First-principles data

Nb2P3 (P-6m2) / WC / density of electronic states g(E) within roughly 0.2 eV on either side of the Fermi level: 0.720 states/eV per atom
MgNb2Rh3 (P4/mmm) / r²SCAN+rVV10 / density of electronic states g(E) within roughly 0.2 eV on either side of the Fermi level: 0.829 states/eV per atom
Mg2NiZn (Fm-3m) / optPBE-vdW / density of electronic states g(E) within roughly 0.2 eV on either side of the Fermi level: 0.398 states/eV per atom / average electron speed at the Fermi level: 8.420 10⁵ m/s
TiPt2S2Se4 (P3m1), -1.5% isotropic strain within the (0001) plane / LDA (VWN) / density of electronic states g(E) within roughly 0.2 eV on either side of the Fermi level: 0.206 states/eV per atom